Simulation summary

* beryllium aluminate (Fd-3m), compare: structure: RPBE against the same structure relaxed again energy in RPBE above the lower structure in its try's report 53 meV per atom